EuZn2Ge2 (I4/mmm) by r2SCAN → C_abs/V of a small sphere in water (400–700 nm) 11 μm²/μm³, C_abs/V of a small sphere in water (700–1350 nm) 5.6 μm²/μm³
rhombohedral Li8Pb3 (#166) by r2SCAN → C_abs/V of a small sphere in water (400–700 nm) 14 μm²/μm³, C_abs/V of a small sphere in water (700–1350 nm) 11 μm²/μm³
monoclinic PtSbTe4 (#10) by r²SCAN+rVV10 → C_abs/V of a small sphere in water (400–700 nm) 13 μm²/μm³, C_abs/V of a small sphere in water (700–1350 nm) 3.6 μm²/μm³
tetragonal SrCu4Al4 (#87) by r2SCAN → C_abs/V of a small sphere in water (400–700 nm) 13 μm²/μm³, C_abs/V of a small sphere in water (700–1350 nm) 3.3 μm²/μm³
tetragonal La2Pt3Al4Ge (#115) by r2SCAN → C_abs/V of a small sphere in water (400–700 nm) 20 μm²/μm³, C_abs/V of a small sphere in water (700–1350 nm) 5.4 μm²/μm³
Cr2Ni9Sn (P4/mmm) by r2SCAN → C_abs/V of a small sphere in water (400–700 nm) 13 μm²/μm³, C_abs/V of a small sphere in water (700–1350 nm) 3.2 μm²/μm³
orthorhombic LaMgPtAl (#38) by r2SCAN → C_abs/V of a small sphere in water (400–700 nm) 17 μm²/μm³, C_abs/V of a small sphere in water (700–1350 nm) 5.6 μm²/μm³
Tl3Au2Br7 (I4/mmm) by r²SCAN+rVV10 → C_abs/V of a small sphere in water (400–700 nm) 10 μm²/μm³, C_abs/V of a small sphere in water (700–1350 nm) 22 μm²/μm³
Cu4Ga3 (R-3) by r2SCAN → C_abs/V of a small sphere in water (400–700 nm) 10 μm²/μm³, C_abs/V of a small sphere in water (700–1350 nm) 2.7 μm²/μm³
tetragonal LaGa6 (#125) by r2SCAN → C_abs/V of a small sphere in water (400–700 nm) 10 μm²/μm³, C_abs/V of a small sphere in water (700–1350 nm) 3.1 μm²/μm³
cubic LaYRhIr (#216) by r2SCAN → C_abs/V of a small sphere in water (400–700 nm) 17 μm²/μm³, C_abs/V of a small sphere in water (700–1350 nm) 5.8 μm²/μm³
tetragonal Mg12In3Al (#123) by r2SCAN → C_abs/V of a small sphere in water (400–700 nm) 7.1 μm²/μm³, C_abs/V of a small sphere in water (700–1350 nm) 1.6 μm²/μm³
orthorhombic Zr6NiIr5 (#71) by r2SCAN → C_abs/V of a small sphere in water (400–700 nm) 16 μm²/μm³, C_abs/V of a small sphere in water (700–1350 nm) 5.4 μm²/μm³
La2Cu3Zn (Fmmm) by r2SCAN → C_abs/V of a small sphere in water (400–700 nm) 29 μm²/μm³, C_abs/V of a small sphere in water (700–1350 nm) 2.8 μm²/μm³
orthorhombic Ca6Ag5Au (#65) by r2SCAN → C_abs/V of a small sphere in water (400–700 nm) 46 μm²/μm³, C_abs/V of a small sphere in water (700–1350 nm) 7.6 μm²/μm³
tetragonal Mg5In2Ga (#139) by r2SCAN → C_abs/V of a small sphere in water (400–700 nm) 6.0 μm²/μm³, C_abs/V of a small sphere in water (700–1350 nm) 1.9 μm²/μm³
monoclinic Y3Ag2Zn4 (#12) by r2SCAN → C_abs/V of a small sphere in water (400–700 nm) 36 μm²/μm³, C_abs/V of a small sphere in water (700–1350 nm) 4.7 μm²/μm³
Mg2Rh3Te (P-3m1) by r2SCAN → C_abs/V of a small sphere in water (400–700 nm) 17 μm²/μm³, C_abs/V of a small sphere in water (700–1350 nm) 5.5 μm²/μm³
monoclinic ZnIn2Ga6 (#10) by r2SCAN → C_abs/V of a small sphere in water (400–700 nm) 4.3 μm²/μm³, C_abs/V of a small sphere in water (700–1350 nm) 1.2 μm²/μm³
cubic Ba2PdScO6 (#225) by r2SCAN → C_abs/V of a small sphere in water (400–700 nm) 8.0 μm²/μm³, C_abs/V of a small sphere in water (700–1350 nm) 3.6 μm²/μm³
monoclinic Mg5Sn6 (#12) by r2SCAN → C_abs/V of a small sphere in water (400–700 nm) 8.6 μm²/μm³, C_abs/V of a small sphere in water (700–1350 nm) 2.5 μm²/μm³
monoclinic Ag3BrCl3 (#11) by r²SCAN+rVV10 → C_abs/V of a small sphere in water (400–700 nm) 4.7 μm²/μm³, C_abs/V of a small sphere in water (700–1350 nm) 28 μm²/μm³
orthorhombic La2Ag3Ga5 (#72) by r2SCAN → C_abs/V of a small sphere in water (400–700 nm) 17 μm²/μm³, C_abs/V of a small sphere in water (700–1350 nm) 6.2 μm²/μm³
orthorhombic SrCaCuGe3 (#69) by r2SCAN → C_abs/V of a small sphere in water (400–700 nm) 11 μm²/μm³, C_abs/V of a small sphere in water (700–1350 nm) 5.0 μm²/μm³